Compound & System & Theory & Remark & Quadrupole coupling C_Q of ⁷¹Ga [MHz] & Field-gradient asymmetry η \\
\hline
amorphous InGaZnO4 (cooled at 3 K/ps) & Ga atom (neighbours O at 1.78, 1.81, 1.86 and 2.00 Å; nearest metal Ga at 2.76 Å; 3.74 Å from the defect) at an O vacancy (charge +2; the missing O was bonded to 2 In, 1 Ga and 1 Zn; nearest metals Zn at 2.0 Å, In at 2.4 Å, Ga at 2.6 Å, In at 2.8 Å and Zn at 3.2 Å) & LAK on r2SCAN geometries & such values missed their lab check; a learned potential made the glass & 34.3 & 0.74 \\